chalcopyrite MgSnAs₂; DD-RSH-CAM with spin-orbit coupling; calculated excess of the least direct gap over the band gap by DD-RSH-CAM 0.00 eV
In₂GeSe₂ (space group P3̄m1, trigonal); DD-RSH-CAM with spin-orbit coupling; calculated excess of the least direct gap over the band gap by DD-RSH-CAM 0.00 eV
BaSm₅Al₃Si₉ON₂₀ (space group P1, triclinic); DD-RSH-CAM (remark: 4f levels left out); calculated excess of the least direct gap over the band gap by DD-RSH-CAM 0.40 eV
SrZnAsF (space group P4/nmm, tetragonal); DD-RSH-CAM with spin-orbit coupling; calculated excess of the least direct gap over the band gap by DD-RSH-CAM 0.00 eV
calcium ferrite-type CaAl₂O₄ (space group Pnma, orthorhombic); DD-RSH-CAM; calculated excess of the least direct gap over the band gap by DD-RSH-CAM 0.00 eV
GaSe₂ (space group P1̄, triclinic); DD-RSH-CAM with spin-orbit coupling; calculated excess of the least direct gap over the band gap by DD-RSH-CAM 0.01 eV
Ca₂PN₃ (space group Cmce, orthorhombic); DD-RSH-CAM; calculated excess of the least direct gap over the band gap by DD-RSH-CAM 0.04 eV
LiSr₄B₃N₆ (space group Im3̄m, cubic); DD-RSH-CAM with spin-orbit coupling; calculated excess of the least direct gap over the band gap by DD-RSH-CAM 1.01 eV
AgAl₃As₂Te₂ (space group P4̄m2, tetragonal); DD-RSH-CAM with spin-orbit coupling; calculated excess of the least direct gap over the band gap by DD-RSH-CAM 0.02 eV
NaInTe2 (space group I4/mcm); DD-RSH-CAM with spin-orbit coupling; calculated excess of the least direct gap over the band gap by DD-RSH-CAM 0.26 eV
wurtzite CdSe (space group P63mc); DD-RSH-CAM with spin-orbit coupling; calculated excess of the least direct gap over the band gap by DD-RSH-CAM 0.00 eV
ScIn₃S₆ (space group R3, rhombohedral); DD-RSH-CAM with spin-orbit coupling; calculated excess of the least direct gap over the band gap by DD-RSH-CAM 0.12 eV
Zn3MoN4 (space group Pmn21); DD-RSH-CAM with spin-orbit coupling; calculated excess of the least direct gap over the band gap by DD-RSH-CAM 0.24 eV
Na₂CuTaSe₄ (space group P4̄2m, tetragonal); DD-RSH-CAM with spin-orbit coupling; calculated excess of the least direct gap over the band gap by DD-RSH-CAM 0.07 eV
Na₃Sr₂TaO₆ (space group C2/m, monoclinic); DD-RSH-CAM with spin-orbit coupling; calculated excess of the least direct gap over the band gap by DD-RSH-CAM 0.00 eV
Mg3CdSe4 (space group P-43m); DD-RSH-CAM with spin-orbit coupling; calculated excess of the least direct gap over the band gap by DD-RSH-CAM 0.00 eV
magnesium aluminum oxide spinel (space group Fd3̄m, cubic); DD-RSH-CAM; calculated excess of the least direct gap over the band gap by DD-RSH-CAM 0.00 eV
bismuth tantalate (BiTaO₄) (space group P1̄, triclinic); DD-RSH-CAM with spin-orbit coupling; calculated excess of the least direct gap over the band gap by DD-RSH-CAM 0.01 eV
Cd₂GeS₄ (space group I4̄2m, tetragonal); DD-RSH-CAM with spin-orbit coupling; calculated excess of the least direct gap over the band gap by DD-RSH-CAM 0.13 eV
cinnabar (mercuric sulfide); DD-RSH-CAM with spin-orbit coupling; calculated excess of the least direct gap over the band gap by DD-RSH-CAM 0.07 eV
potassium tetrasilicate (K₂Si₄O₉) (space group P1̄, triclinic); DD-RSH-CAM; calculated excess of the least direct gap over the band gap by DD-RSH-CAM 0.09 eV
Ba₂Bi₂O₅ (space group P2₁/c, monoclinic); DD-RSH-CAM with spin-orbit coupling; calculated excess of the least direct gap over the band gap by DD-RSH-CAM 0.04 eV
K₆HgSe₄ (space group P6₃mc, hexagonal); DD-RSH-CAM with spin-orbit coupling; calculated excess of the least direct gap over the band gap by DD-RSH-CAM 0.00 eV
magnesium thioaluminate (MgAl₂S₄) (space group Imma, orthorhombic); DD-RSH-CAM; calculated excess of the least direct gap over the band gap by DD-RSH-CAM 0.00 eV
Hf₃SnO₈ (space group P2, monoclinic); DD-RSH-CAM with spin-orbit coupling; calculated excess of the least direct gap over the band gap by DD-RSH-CAM 0.13 eV
wurtzite beryllium selenide; DD-RSH-CAM with spin-orbit coupling; calculated excess of the least direct gap over the band gap by DD-RSH-CAM 0.91 eV
2H-copper scandium oxide; DD-RSH-CAM with spin-orbit coupling; calculated excess of the least direct gap over the band gap by DD-RSH-CAM 0.13 eV
BaBi₂O₄ (space group C2/m, monoclinic); DD-RSH-CAM with spin-orbit coupling; calculated excess of the least direct gap over the band gap by DD-RSH-CAM 0.14 eV
cubic strontium germanate; DD-RSH-CAM with spin-orbit coupling; calculated excess of the least direct gap over the band gap by DD-RSH-CAM 0.64 eV
Rb₅NdO₄ (space group Pmmn, orthorhombic); DD-RSH-CAM (remark: 4f levels left out); calculated excess of the least direct gap over the band gap by DD-RSH-CAM 0.00 eV
Pb₃TiO₅ (space group P2₁, monoclinic); DD-RSH-CAM with spin-orbit coupling; calculated excess of the least direct gap over the band gap by DD-RSH-CAM 0.25 eV
strontium zirconium oxide (SrZrO₃) (space group R3m, rhombohedral); DD-RSH-CAM with spin-orbit coupling; calculated excess of the least direct gap over the band gap by DD-RSH-CAM 0.51 eV